[ωB97M-V//r2SCAN+rVV10] methylated a-SiO2 slab modeling SiOCH, bearing 2.8 Si-CH3 groups and 1.4 OH groups per nm², reaction O-H* + Ge2H6 → O-GeH2(GeH3)* + H2, 1.45 nm² cell (remark: r2SCAN+rVV10 missed its lab check on barriers; one patch of a glass that a learned potential made; the slab may have a lower form): Ea from the adsorbed state = 2.18 eV, transition-state energy relative to the separated reactants = 1.69 eV
[rev-vdW-DF2//r2SCAN+rVV10] amorphous Al2O3 film surface with an areal OH density of 7.2/nm², reaction [C2H5O]* + Mo(PhEt)2 → [C2H5O]Mo(PhEt)* + PhEt (Mo(PhEt)2 = bis(ethylbenzene)molybdenum) at a full inhibitor layer of ethanol (bound by EtOH + OH* → C2H5O* + H2O; 5.4 per nm²), less one molecule per cell,, 1.11 nm² cell (remark: not checked against measurements; crowded by its periodic images; from a constrained structure, not a true saddle; one patch of a glass that a learned potential made; the slab has a lower form; the top may be a constrained point on the way into the layer): Ea from the adsorbed state = 3.20 eV
[RPBE//r2SCAN+rVV10] otherwise clean Si(001)-2×1 with one P atom in the nearest like top site not bonded to the site, reaction BH2* → BH* + H* (decomposition of an adsorbed fragment; the group's H moves to a surface Si atom that is three or more bonds from its site, and its B atom bonds to a surface Si atom that is two bonds from its site) at the two atoms of one dimer (Si-BH2 and Si-H), 2.36 nm² cell (remark: r2SCAN+rVV10 missed its lab check on barriers; a bare dimer is flat rather than buckled in some state; its electronic state is in doubt; the surface rearranged as it relaxed): activation energy Ea = 1.82 eV, reverse barrier height Eb,rev = 2.05 eV
[HSE06-D3(BJ)//r2SCAN+rVV10] hydrogen-covered silicon (001)-2×1 surface containing rebonded SB steps, reaction H* + H* → H2(g) (recombinative desorption) at the two atoms of the upper terrace's last dimer (Si-H and Si-H), 4.73 nm² cell (remark: r2SCAN+rVV10 missed its lab check on barriers; a bare dimer is flat rather than buckled in some state): activation energy Ea = 2.58 eV, reverse activation barrier measured from the adsorbed final state = 0.55 eV
[RPBE//r2SCAN+rVV10] otherwise adsorbate-free GaP(001) in the 2×4 mixed-dimer structure, reaction H2(g) + CH3* → H* + CH4(g) (exchange with a surface group; the molecule's H atom bonds to the surface group's C atom, and the rest of the molecule stays on the surface) at a surface Ga atom, a neighbouring P bears H, 2.36 nm² cell (remark: not checked against measurements): activation barrier from the adsorbed state = 1.90 eV, transition-state energy relative to the separated reactants = 1.94 eV, reverse activation barrier measured from the adsorbed final state = 2.35 eV, ΔE‡_overall, largest rise from any state to a subsequent one, desorption step included = 1.94 eV
[rev-vdW-DF2//r2SCAN+rVV10] 0.50 ML O/W(110) in the (2×1) phase (3-fold hollow sites), reaction aniline → C6H6N* + H* (by C-H scission, with the H going to the surface's O), 1.13 nm² cell (remark: r2SCAN+rVV10 missed its lab check on barriers): Ea from the adsorbed state = 1.20 eV, transition-state energy relative to the separated reactants = 0.02 eV
[r2SCAN+rVV10] Si0.5Ge0.5(100)-(2×1):H (1 H per dimer atom), reaction Si-H* + Ge2H6 → Si-GeH2(GeH3)* + H2, 1.22 nm² cell (remark: this method missed its lab check on barriers; one random arrangement of the alloy): Ea from the adsorbed state = 2.21 eV, transition-state energy relative to the separated reactants = 1.84 eV
[HSE06-D3(BJ)//r2SCAN+rVV10] otherwise H-covered GaN(0001), reaction NH3(g) + CH3* → NH2* + CH4(g) (exchange with a surface group; the molecule's H atom bonds to the surface group's C atom, and the rest of the molecule stays on the surface) at a surface Sc atom next to Ga, H on three top atoms in four, a neighbouring Ga bears H, 1.05 nm² cell (remark: not checked against measurements): activation barrier from the adsorbed state = 0.48 eV, transition-state energy relative to the separated reactants = -1.56 eV, reverse activation barrier measured from the adsorbed final state = 0.95 eV
[HSE06-D3(BJ)//r2SCAN+rVV10] bare MgO(100) slab, etch step NF3(g) → F (on 1 Mg) + NF2 (on 3 Mg and 1 O) (NF3 breaking its N-F bond), 1.41 nm² cell (remark: not checked against measurements): energy barrier from the adsorbed reactants to the transition state = 1.53 eV, transition-state energy relative to the separated reactants = 1.24 eV, back-reaction barrier = 1.85 eV, effective activation energy Ea,eff (greatest rise from any state to any later state) = 1.53 eV
[rev-vdW-DF2//r2SCAN+rVV10] bare monoclinic HfO2(001), etch step *HfCl + HCl(g) → *HfCl-Cl + H (on 1 O) (HCl splitting its H-Cl bond; once the site has reacted with 1 HCl), 1.06 nm² cell (remark: not checked against measurements; the surface is metastable, as it has a lower form): intrinsic activation energy (relative to the adsorbed reactant) = 0.09 eV, transition-state energy relative to the separated reactants = -0.12 eV, transition-state energy relative to the final state, ETS − EFS = 0.75 eV, max_(i<j) (Ej − Ei) along the reaction path = 0.09 eV
[r2SCAN on r2SCAN+rVV10 geometries] amorphous phase of Si4O5N2, reaction Si-O + H2O → Si-OH + H-O of one molecule with one Si-O bond, at the bond with the lowest transition state found (remark: barely checked against measurements; a learned potential made the glass; probably about 0.2 eV too low, to judge by coupled cluster on molecules): E_act with respect to the molecule's most favorable state next to the bond = 0.25 eV
[HSE06-D3(BJ)//r2SCAN+rVV10] amorphous Si3N4 surface with 4.3 NH2 nm⁻² and 4.3 NH nm⁻², reaction N-H* + Si2Cl6 → N-Si(SiCl3)Cl2* + HCl, 1.16 nm² cell (remark: r2SCAN+rVV10 missed its lab check on barriers; includes a surface proton's move; its edge-sharing tetrahedra may be unusually reactive; one patch of a glass that a learned potential made; the slab has a lower form): Ea from the adsorbed state = 0.76 eV
[RPBE//r2SCAN+rVV10] clean α-MoO3(010), ligand transfer O* + BF3 → O-BF2* + F*, which hands F to a top Mo atom (originally bonded to 6 O), 1.29 nm² cell (remark: not checked against measurements; a structure isn't fully relaxed; no saddle was found; the slab may be too thin): intrinsic activation energy (relative to the adsorbed reactant) = 0.84 eV, max_(i<j) (Ej − Ei) along the reaction path = 1.07 eV
[rev-vdW-DF2//r2SCAN+rVV10] otherwise clean GaAs(001)-β2(2×4), reaction H2(g) + CH3* → H* + CH4(g) (exchange with a surface group; the molecule's H atom bonds to the surface group's C atom, and the rest of the molecule stays on the surface) at a surface Ga atom at the trench's edge, a neighbouring As bears H, 2.55 nm² cell (remark: not checked against measurements): activation barrier from the adsorbed state = 2.23 eV, transition-state energy relative to the separated reactants = 2.17 eV, reverse activation barrier measured from the adsorbed final state = 2.58 eV, ΔE‡_overall, largest rise from any state to a subsequent one, desorption step included = 2.23 eV
[r2SCAN+rVV10] otherwise clean Si0.25Ge0.75(001)-2×1, strained to the lattice of Si (−3.0%), reaction Cl* + H* → HCl(g) (recombinative desorption) at neighbouring atoms of two dimers in one row (Si-Cl and Si-H), 2.36 nm² cell (remark: this method missed its lab check on barriers; a state with two lone dangling bonds may have a lower, spin-polarized form; one random arrangement of the alloy; the saddle may be that of another motion): activation energy Ea = 2.32 eV, reverse activation barrier measured from the adsorbed final state = 0.06 eV, ΔE‡_overall, largest rise from any state to a subsequent one, desorption step included = 2.65 eV
[r2SCAN+rVV10] bare TiN(100), reaction [C5H7O2]* + Ru(chd)(CO)3 → [C5H7O2]Ru(chd)(CO)2* + CO (Ru(chd)(CO)3 = tricarbonyl(1,3-cyclohexadiene)ruthenium) at a full inhibitor layer of acetylacetone (enol) (bound by Hacac → C5H7O2* + ½ H2; 3.4 per nm²), less one molecule per cell,, 1.78 nm² cell (remark: not checked against measurements; from a constrained structure, not a true saddle; its electronic state is in doubt): Ea from the adsorbed state = 2.45 eV